Calculated properties

Crystal, Space group, Functional, ΔE_mix vs. I-42d ZnGeAs₂ and I-42d ZnGeSb₂ [meV/atom]
ZnGeSbAs, #24, r2SCANh, 33.81